DFT results

## a regular Si-Si bond with added O near the interface of SiO2 on Si(001), 0.2 Å into the amorphous SiO2 from interface 2
HISS results
remark: one site in one model; not checked against measurements
binding energy (positive if bound) relative to a free O atom (charge 0 before and after): 6.90 eV
binding energy (positive if bound) relative to a free O atom (Fermi level at the VBM of Si): 6.90 eV
binding energy (positive if bound) relative to a free O atom (Fermi level at mid-gap of Si): 6.90 eV
binding energy (positive if bound) relative to a free O atom (Fermi level at the CBM of Si): 6.90 eV